Mg2TiGeO6 (R3), neutral Mg-site vacancy (site 2 of 2), 40-atom cell, from the pure elements; MACE-MPA-0 (machine-learned potential); formation enthalpy 7.9 eV
AlB2N2P (Imm2), neutral B-site vacancy (next to 4 N), 30-atom cell, from the pure elements; MACE-MPA-0 (machine-learned potential); formation enthalpy 0.7 eV
delta-MoN (P63mc), neutral B interstitial, 32-atom cell, Mo-rich; DFT (LDA) (remark: doubtful: it includes the strain energy of another functional's geometry); formation enthalpy 3.2 eV
W2Mo2SSe7 (P3m1), neutral Mo vacancy (site 2 of 2), 36-atom cell, from the pure elements; PET-OMat-S+D3(BJ) (machine-learned potential); formation enthalpy 4.8 eV
lautite (CuAsS), neutral S-site vacancy, 24-atom cell, from the pure elements; DFT (LDA) (remark: doubtful: it includes the strain energy of another functional's geometry); formation enthalpy 2.4 eV
NbMoS2Se2 (P3m1), neutral S vacancy (next to 3 Mo), 24-atom cell, from the pure elements; PET-MAD-S 1.6 (machine-learned potential) (remark: doubtful: it includes the strain energy of another functional's geometry); formation enthalpy 3.4 eV
CoNiSi4 (P4/mmm), neutral Co-site vacancy, 24-atom cell, from the pure elements; PET-OMat-S (machine-learned potential); formation enthalpy 3.0 eV
B2 CsI, neutral I-site vacancy, 32-atom cell, Cs-rich; PW91 (remark: doubtful: it includes the strain energy of another functional's geometry); formation enthalpy 0.9 eV
LiC (Immm), neutral Li on the C site, 32-atom cell, C-rich; SevenNet-0+D3(BJ) (machine-learned potential); formation enthalpy 3.3 eV
Ca2Pd3Ge (R-3m), neutral Ge-site vacancy, 24-atom cell, from the pure elements; DFT-PBEsol; formation enthalpy 2.8 eV
WAl4 (P1), neutral W-on-Al antisite (site 6 of 7), 30-atom cell, W-rich; MACE-MPA-0 (machine-learned potential); formation enthalpy 0.8 eV
GeSi2N4 (P21/m), neutral Si on the Ge site, 28-atom cell, from the pure elements; LAK (remark: doubtful: it includes the strain energy of another functional's geometry); formation enthalpy -2.4 eV
NbW2MoS8 (P-6m2), neutral S vacancy (site 3 of 4), 36-atom cell, from the pure elements; PBE+D3(BJ); formation enthalpy 3.6 eV
GeSi4C4Sn (P3m1), neutral C-site vacancy (site 1 of 4), 30-atom cell, from the pure elements; PET-OMat-S (machine-learned potential); formation enthalpy -1.1 eV
Cu2SSe (P3m1), neutral S vacancy (site 1 of 3), 36-atom cell, from the pure elements; DFT (LDA) (remark: doubtful: it includes the strain energy of another functional's geometry); formation enthalpy 1.5 eV
InGa2P3 (P21), neutral In-site vacancy, 24-atom cell, from the pure elements; DFT (LDA) (remark: doubtful: it includes the strain energy of another functional's geometry); formation enthalpy 4.1 eV